At the r²SCAN level, Zr₂NiGa₂ [C2/m] shows an enthalpy of formation of -0.65 eV atom⁻¹.

According to r²SCAN, TlV₃S₅ [C2/m] has an enthalpy of formation of -1.11 eV atom⁻¹.

According to r²SCAN, Sr₂Ca₂Ni₃C₅ [C2/m] has an enthalpy of formation of -0.20 eV atom⁻¹.

At the r2SCAN+rVV10 level, NaSrHoBr₆ [P3̄1c] shows an enthalpy of formation of -2.13 eV atom⁻¹.

At the r2SCAN+rVV10 level, BaSeCl [Immm] shows an enthalpy of formation of -2.31 eV atom⁻¹.

At the r²SCAN level, MgMn3Fe3P4 [P-6m2] shows an enthalpy of formation of -0.51 eV atom⁻¹.

According to r²SCAN, FePd₅ [Cmmm] has an enthalpy of formation of -0.14 eV atom⁻¹.

According to r²SCAN, Cs₂KMgF₆ [Fm3̄m] has an enthalpy of formation of -2.92 eV atom⁻¹.